Calculated properties

When a missing Si atom near the interface of SiO2 with Si(001) (model 2) (d_int = 2.7 Å (in Si, from interface #1)) is calculated with HISS (remark: one site in one model; one charge is only metastable; includes a wider rearrangement of the stack; its rebonding leaves an atom further out short of a bond; the same calculation in HSE06 missed its lab check), the transition level above valence band of Si (+2/+1) is -0.13 eV.
When an O vacancy near an interface of the HfO2/SiO2/Si(110) stack (within the amorphous SiO2 layer adjoining the upper (110) silicon surface, at a distance of 0.2 Å from interface 1, 2 Si in the site's first shell) is calculated with HSE06 hybrid DFT (remark: one site in one model; one charge is only metastable; not converged with the cell's size; this method missed its lab check), the transition level above valence band of Si (0/-2) is 2.20 eV, the transition level below conduction band of Si (0/-2) is -1.07 eV, the transition level above valence band of amorphous SiO2 (0/-2) is 5.74 eV, the transition level below conduction band of amorphous SiO2 (0/-2) is 1.73 eV, the transition level above valence band of amorphous HfO2 (0/-2) is 5.05 eV and the transition level below conduction band of amorphous HfO2 (0/-2) is 0.50 eV.
When interstitial O near the interface of ZrO2/SiO2 on Si(001) (0.2 Å into the amorphous SiO2 from interface 3, the second interface of SiO2 with ZrO2, bonded to 1 O + 2 Zr at charge 0, bonded to 2 Zr at charge -2) is calculated with HSE06 hybrid DFT (remark: one site in one model; one charge is only metastable; the defect moves or rebonds away from this site; not converged with the cell's size; its depth differs with its charge; this method missed its lab check), the transition level above valence band of Si (-1/-2) is -1.35 eV, the transition level below conduction band of Si (-1/-2) is 2.48 eV, the transition level above valence band of amorphous ZrO2 (-1/-2) is 1.95 eV, the transition level below conduction band of amorphous ZrO2 (-1/-2) is 3.12 eV, the transition level above valence band of amorphous SiO2 (-1/-2) is 2.49 eV and the transition level below conduction band of amorphous SiO2 (-1/-2) is 4.98 eV.
When N on Si's site near the interface of pseudomorphic Si0.75Ge0.25 on Si(001) (d = 2.4 Å from interface 1 into Si0.75Ge0.25, NN: 4 Si) is calculated with HSE06 hybrid DFT (remark: one site in one model; this method missed its lab check), the transition level above valence band of Si (0/-1) is 0.86 eV and the transition level below conduction band of Si (0/-1) is 0.27 eV.